Computed values

Calculations on NiPt2Ag2 in R-3m, rhombohedral with r²SCAN+rVV10 (remark: the magnetic order is undecided) yield a maximum local moment m_max of 1.11 μB, a saturation magnetisation μ_0M_s of 0.00 T, an absolute value of the spin polarization at EF of 0.00 % and an energetic preference for ferromagnetism over the lowest-lying alternative ordering of -3 meV per magnetic atom. With r2SCAN, we obtain for Ag24TcSb7O31F in P1, triclinic (remark: the magnetic order is undecided) a maximum local moment m_max of 1.58 μB, a saturation magnetisation μ_0M_s of 0.04 T and an energetic preference for ferromagnetism over the lowest-lying alternative ordering of 0.0 meV per magnetic atom. Calculations on KBa7Sr7Gd(O2)16 in P1, triclinic with r2SCAN (remark: the magnetic order is undecided) yield a maximum local moment m_max of 6.87 μB. Calculations on Mn5Ga in Cmmm, orthorhombic with r2SCAN yield a maximum local moment m_max of 3.84 μB, a saturation magnetisation μ_0M_s of 0.00 T, an absolute value of the spin polarization at EF of 0.00 % and an energetic preference for ferromagnetism over the lowest-lying alternative ordering of -144 meV per magnetic atom.